Simulation summary

compound & symmetry & system & method & ground-state Bader charge of B [e] & B Bader charge variation ΔQ with respect to the perfect lattice [e] \\
\hline
BN & F-43m & S on N's site next to interstitial H, charge 0, atom: B with 1 H at 1.14 Å, 3 N at 1.57 Å and 1 S at 2.00 Å, 1.1 Å from the defect & r2SCAN & 2.08 & -0.11 \\